HSE06@PBE predicts that cristobalite-type BPO4 has a calculated direct gap E_g,dir of 9.639 eV.